First-principles data

According to r2SCAN with semicore states, a Zn atom (bonded to 4 O at 1.86 to 2.02 Å) in amorphous In-Ga-Zn-O (In:Ga:Zn = 4:2:3) (defect-free, quenched sample 2) (remark: such values missed their lab check; a learned potential made the glass) has a C_Q (e²qQ/h) of ⁶⁷Zn of -27.7 MHz.
According to LAK on r2SCAN geometries, a Zn atom (bonded to 4 O at 1.90 to 2.10 Å) in a-InZnO (In:Zn = 1:3) (defect-free, quenched sample 2) (remark: such values missed their lab check; a learned potential made the glass) has a C_Q (e²qQ/h) of ⁶⁷Zn of -27.6 MHz.
According to r2SCAN, a Zn atom (bonded to 4 O; 2.87 Å from the defect) at an O vacancy holding two H (charge +2; as one H on metal and a hydroxyl; the missing O was bonded to 1 In, 1 Ga and 1 Zn; nearest metals Zn at 1.7 Å, Ga at 2.0 Å, In at 2.8 Å, Zn at 3.3 Å and Zn at 3.3 Å) in amorphous In-Ga-Zn-O (In:Ga:Zn = 5:1:6) (remark: such values missed their lab check; a learned potential made the glass) has a C_Q (e²qQ/h) of ⁶⁷Zn of 29.8 MHz and a quadrupolar asymmetry of 0.41.
According to LAK on r2SCAN geometries, a Zn atom (bonded to 4 O at 1.95 to 2.12 Å) in amorphous In-Ga-Zn-O (In:Ga:Zn = 3:2:1) (defect-free, quenched sample 1) (remark: such values missed their lab check; a learned potential made the glass) has a C_Q (e²qQ/h) of ⁶⁷Zn of 19.9 MHz.
At the LAK on r2SCAN geometries level, a Zn atom (bonded to 4 O at 1.89 to 2.04 Å) in a-InZnO (In:Zn = 1:2) (defect-free, quenched sample 2) (remark: such values missed their lab check; a learned potential made the glass) shows a C_Q (e²qQ/h) of ⁶⁷Zn of -17.6 MHz.
At the r2SCAN with semicore states level, a Zn atom (bonded to 5 O at 1.95 to 2.29 Å) in amorphous InGaZnO4 quenched at 270 K/ps (defect-free, quenched sample 3) (remark: such values missed their lab check; a learned potential made the glass; the sign means little, as η is near 1) shows a C_Q (e²qQ/h) of ⁶⁷Zn of 22.4 MHz.
According to r2SCAN, a Zn atom (bonded to 4 O at 1.92 to 2.03 Å) in amorphous In-Ga-Zn-O (In:Ga:Zn = 3:1:2) (defect-free, quenched sample 2) (remark: such values missed their lab check; a learned potential made the glass) has a C_Q (e²qQ/h) of ⁶⁷Zn of -15.8 MHz and a quadrupolar asymmetry of 0.71.
At the r2SCAN with semicore states level, a Zn atom (bonded to 5 O at 1.92 to 2.33 Å) in amorphous In-Ga-Zn-O (In:Ga:Zn = 2:3:1) (defect-free, quenched sample 2) (remark: such values missed their lab check; a learned potential made the glass) shows a C_Q (e²qQ/h) of ⁶⁷Zn of 28.0 MHz.
At the LAK on r2SCAN geometries level, a Zn atom (bonded to 4 O; 3.95 Å from the defect) at interstitial H (charge -1; as a hydroxyl; nearest metals Zn at 2.2 Å, Ga at 2.3 Å, Zn at 2.5 Å, Zn at 2.6 Å and Zn at 2.7 Å) in a-GaZnO (Ga:Zn = 1:5) (remark: such values missed their lab check; a learned potential made the glass; metals trap two of the electrons, and in HSE06 such forms are almost never as stable as charge +1; includes a lasting rearrangement of the glass) shows a C_Q (e²qQ/h) of ⁶⁷Zn of -17.0 MHz.
According to r2SCAN, a Zn atom (bonded to 4 O; 3.93 Å from the defect) at an O vacancy holding two H (charge 0; as two H on metals; the missing O was bonded to 1 In and 3 Zn; nearest metals Zn at 2.0 Å, Zn at 2.1 Å, In at 2.4 Å, Zn at 2.6 Å and Zn at 2.6 Å) in amorphous In-Zn oxide (In:Zn = 1:5) (remark: such values missed their lab check; a learned potential made the glass; the sign means little, as η is near 1) has a C_Q (e²qQ/h) of ⁶⁷Zn of 14.6 MHz and a quadrupolar asymmetry of 0.90.
According to HSE06 on r2SCAN geometries, a Zn atom (bonded to 4 O at 1.92 to 2.00 Å) in amorphous In-Ga-Zn oxide (In:Ga:Zn = 1:1:2) (defect-free, quenched sample 5) (remark: such values missed their lab check; a learned potential made the glass) has a C_Q (e²qQ/h) of ⁶⁷Zn of 24.6 MHz.
According to r2SCAN, a Zn atom (bonded to 4 O at 1.91 to 2.07 Å) in a-GaZnO (Ga:Zn = 1:2) (defect-free, quenched sample 2) (remark: such values missed their lab check; a learned potential made the glass) has a C_Q (e²qQ/h) of ⁶⁷Zn of -20.4 MHz and a quadrupolar asymmetry of 0.73.
At the r2SCAN level, a Zn atom (bonded to 5 O; 3.85 Å from the defect) at an O vacancy (charge +2; the missing O was bonded to 1 In, 1 Ga and 1 Zn; nearest metals Zn at 2.3 Å, Ga at 2.7 Å, In at 3.0 Å, In at 3.1 Å and Ga at 3.4 Å) in amorphous In-Ga-Zn-O (In:Ga:Zn = 2:1:2) (remark: such values missed their lab check; a learned potential made the glass) shows a C_Q (e²qQ/h) of ⁶⁷Zn of -22.6 MHz and a quadrupolar asymmetry of 0.81.
According to r2SCAN, a Zn atom (bonded to 4 O; 3.52 Å from the defect) at interstitial H (charge -1; as a hydroxyl; nearest metals Zn at 2.1 Å, Zn at 2.3 Å, Ga at 2.3 Å, In at 2.7 Å and In at 3.0 Å) in amorphous In-Ga-Zn-O (In:Ga:Zn = 2:1:1) (remark: such values missed their lab check; a learned potential made the glass; it may ionize in a larger cell; metals trap two of the electrons, and in HSE06 such forms are almost never as stable as charge +1; the sign means little, as η is near 1) has a C_Q (e²qQ/h) of ⁶⁷Zn of -24.4 MHz and a quadrupolar asymmetry of 0.96.
According to LAK on r2SCAN geometries, a Zn atom (bonded to 4 O; 3.85 Å from the defect) at an O vacancy (charge 0; the missing O was bonded to 3 In and 1 Ga; nearest metals In at 2.0 Å, In at 2.1 Å, In at 2.3 Å, Ga at 2.6 Å and In at 3.5 Å) in amorphous In-Ga-Zn-O (In:Ga:Zn = 5:1:3) (remark: such values missed their lab check; a learned potential made the glass; it may ionize in a larger cell; the sign means little, as η is near 1) has a C_Q (e²qQ/h) of ⁶⁷Zn of 12.6 MHz.
At the LAK on r2SCAN geometries level, a Zn atom (bonded to 5 O at 1.93 to 2.15 Å) in a-GaZnO (Ga:Zn = 2:1) (defect-free, quenched sample 2) (remark: such values missed their lab check; a learned potential made the glass) shows a C_Q (e²qQ/h) of ⁶⁷Zn of 26.5 MHz.
According to LAK on r2SCAN geometries, a Zn atom (bonded to 4 O; 3.72 Å from the defect) at interstitial H (charge -1; as a hydroxyl; nearest metals In at 2.6 Å, In at 2.7 Å, In at 2.7 Å, Zn at 2.9 Å and Zn at 3.1 Å) in a-InZnO (In:Zn = 1:1) (remark: such values missed their lab check; a learned potential made the glass; metals trap two of the electrons, and in HSE06 such forms are almost never as stable as charge +1; includes a lasting rearrangement of the glass) has a C_Q (e²qQ/h) of ⁶⁷Zn of 24.2 MHz.
At the r2SCAN level, a Zn atom (bonded to 5 O; to 4 O without the defect; 3.48 Å from the defect) at interstitial H (charge -1; as a hydroxyl; nearest metals Ga at 2.5 Å, Ga at 2.6 Å, Ga at 2.6 Å, Ga at 2.7 Å and Ga at 2.8 Å) in amorphous Ga-Zn oxide (Ga:Zn = 5:1) (remark: such values missed their lab check; a learned potential made the glass; metals trap two of the electrons, and in HSE06 such forms are almost never as stable as charge +1) shows a C_Q (e²qQ/h) of ⁶⁷Zn of 15.0 MHz and a quadrupolar asymmetry of 0.22.
According to LAK on r2SCAN geometries, a Zn atom (bonded to 5 O at 1.95 to 2.48 Å) in amorphous In-Ga-Zn-O (In:Ga:Zn = 1:1:4) (defect-free, quenched sample 4) (remark: such values missed their lab check; a learned potential made the glass; the sign means little, as η is near 1) has a C_Q (e²qQ/h) of ⁶⁷Zn of 9.7 MHz.
At the LAK on r2SCAN geometries level, a Zn atom (neighbours O at 1.96, 2.00 and 2.12 Å; H at 1.57 Å; nearest metal Zn at 2.73 Å; 1.57 Å from the defect) at an O vacancy holding two H (charge 0; as two H on metals; the missing O was bonded to 1 Ga and 3 Zn; nearest metals Zn at 2.0 Å, Zn at 2.1 Å, Ga at 2.6 Å, Zn at 2.8 Å and Zn at 3.3 Å) in amorphous In-Ga-Zn-O (In:Ga:Zn = 1:3:6) (remark: such values missed their lab check; a learned potential made the glass) shows a C_Q (e²qQ/h) of ⁶⁷Zn of -32.0 MHz and a quadrupolar asymmetry of 0.63.
According to HSE06 on r2SCAN geometries, a Zn atom (bonded to 3 O; to 4 O without the defect; 2.30 Å from the defect) at an O vacancy (charge 0; the missing O was bonded to 2 Ga and 2 Zn; nearest metals Ga at 1.4 Å, Ga at 1.6 Å, Zn at 2.3 Å, Zn at 2.8 Å and Zn at 2.9 Å) in a-GaZnO (Ga:Zn = 1:1) (remark: such values missed their lab check; a learned potential made the glass) has a C_Q (e²qQ/h) of ⁶⁷Zn of 45.7 MHz.
According to r2SCAN, a Zn atom (bonded to 4 O; 3.70 Å from the defect) at an O vacancy (charge +2; the missing O was bonded to 1 In, 1 Ga and 2 Zn; nearest metals In at 2.3 Å, Zn at 2.4 Å, Zn at 2.5 Å, Ga at 3.1 Å and Zn at 3.2 Å) in amorphous In-Ga-Zn oxide (In:Ga:Zn = 4:1:1) (remark: such values missed their lab check; a learned potential made the glass; includes a lasting rearrangement of the glass) has a C_Q (e²qQ/h) of ⁶⁷Zn of 9.1 MHz and a quadrupolar asymmetry of 0.59.
At the HSE06 on r2SCAN geometries level, a Zn atom (bonded to 5 O; 2.40 Å from the defect) at interstitial H (charge +1; as a hydroxyl; nearest metals Zn at 2.4 Å, In at 2.5 Å, In at 2.8 Å, Ga at 2.9 Å and Zn at 2.9 Å) in amorphous In-Ga-Zn oxide (In:Ga:Zn = 1:3:2) (remark: such values missed their lab check; a learned potential made the glass) shows a C_Q (e²qQ/h) of ⁶⁷Zn of -23.9 MHz.